Computed values

When the recoil ejection of Hf from the surface of initially bare amorphous HfO$_2$ surface modified by 2.5 added HCl per nm² (0 K, 1.19 nm² cell, one trajectory: Hf kicked outward along the normal with 19.06 eV, 5 Hf-O and 2 Hf-Cl bonds to the surface, 1.56 Å below the topmost atom) is calculated with r2SCAN molecular dynamics (remark: may be off, as the trajectory didn't conserve energy well; a learned potential made the glass), the emission angle θ with respect to the surface normal as the HfClO(OH) comes clear is 17 degrees, the tangential translational energy of the HfClO(OH) fragment as it breaks free of the surface is 0.13 eV, the internal kinetic energy of HfClO(OH) at the moment of escape is 1.84 eV, the slab KE as the HfClO(OH) fragment clears the surface is 3.25 eV and the largest slab-atom displacement at the moment the ejected HfClO(OH) comes clear is 3.33 Å.

When the recoil ejection of Si from the surface of bare (0001) surface of β-Si$_3$N$_4$ in a reconstructed form (Si atom 0.66 Å below the topmost atom, with 3 Si-N bonds to the surface, 17.81 eV recoil along the outward surface normal, 1.50 nm² cell, 0 K, single trajectory) is calculated with r2SCAN molecular dynamics, the emission angle θ with respect to the surface normal as the SiN comes clear is 46 degrees, the tangential translational energy of the SiN fragment as it breaks free of the surface is 1.58 eV, the internal kinetic energy of SiN at the moment of escape is 2.18 eV, the slab KE as the SiN fragment clears the surface is 1.00 eV and the largest slab-atom displacement at the moment the ejected SiN comes clear is 0.47 Å.

We ran r2SCAN molecular dynamics on the recoil ejection of ZrCl from the surface of monoclinic ZrO$_2$ (-111) slab, initially bare and then modified by exchanging O for 2 Cl (3.0 per nm²) (Zr at z$_{top}$ − 2.35 Å (z$_{top}$ = highest atom), ZrCl kicked as one unit along the outward normal with its shared ligands, bonded to the surface via 4 Zr-O, 1 Zr-Cl and 1 Cl-Zr, A = 1.33 nm², T = 0 K, 21.91 eV recoil, single trajectory) and found that its emission angle θ with respect to the surface normal as the ZrClO$_2$ comes clear is 41 degrees, its tangential translational energy of the ZrClO$_2$ fragment as it breaks free of the surface is 0.58 eV, its internal kinetic energy of ZrClO$_2$ at the moment of escape is 1.38 eV, its slab KE as the ZrClO$_2$ fragment clears the surface is 4.22 eV and its largest slab-atom displacement at the moment the ejected ZrClO$_2$ comes clear is 0.64 Å.

We ran r2SCAN molecular dynamics on the recoil ejection of SiF(OH) from the surface of rearranged amorphous SiO$_2$ with OH, then modified by adding 0.7 HF per nm² (T = 0 K, supercell area 1.45 nm², one trajectory following a 15.68 eV outward normal recoil of the whole SiF(OH) species, with its Si atom 2.58 Å deeper than the topmost atom and 2 Si–O bonds to the surface) (remark: a learned potential made the glass) and found that its emission angle θ with respect to the surface normal as the SiFO(OH) comes clear is 41 degrees, its tangential translational energy of the SiFO(OH) fragment as it breaks free of the surface is 0.50 eV, its internal kinetic energy of SiFO(OH) at the moment of escape is 0.69 eV, its slab KE as the SiFO(OH) fragment clears the surface is 2.56 eV and its largest slab-atom displacement at the moment the ejected SiFO(OH) comes clear is 0.78 Å.